According to r2SCAN, AgAl₃Ni₂ [Cmmm] has an enthalpy of formation of -0.4 eV atom⁻¹.
At the PET-OMAD-S (machine-learned potential) level, AsNbP₃Ta₃ [Cm] shows an enthalpy of formation of -0.9 eV atom⁻¹.
At the MACE-MPA-0 (machine-learned potential) level, Co₇Cu [Fm3̄m] shows an enthalpy of formation of 0.1 eV atom⁻¹.
According to r2SCAN, Ruddlesden–Popper Sr3Ti2O7 [I4/mmm] has an enthalpy of formation of -3.4 eV atom⁻¹.
According to r2SCAN, AgBaS₃Y [Cmcm] has an enthalpy of formation of -1.9 eV atom⁻¹.
At the r2SCAN level, RbSe₂Y [R3m] shows an enthalpy of formation of -2.0 eV atom⁻¹.
According to PBEsol, Au₃TaTe₄ [P4̄3m] has an enthalpy of formation of -0.2 eV atom⁻¹.
At the LDA level, PSSc [P4/nmm] shows an enthalpy of formation of -1.7 eV atom⁻¹.
At the r2SCAN+rVV10 level, CoCuSi₂Sr₂ [P4̄m2] shows an enthalpy of formation of -0.3 eV atom⁻¹.
According to PBEsol, AgPd₂V [Fmmm] has an enthalpy of formation of -0.1 eV atom⁻¹.
At the HSE06 level, BaCu₂Pt₃ [P6/mmm] shows an enthalpy of formation of -0.6 eV atom⁻¹.
According to HSE06, Cu₄PdZn₃ [Im3̄m] has an enthalpy of formation of -0.2 eV atom⁻¹.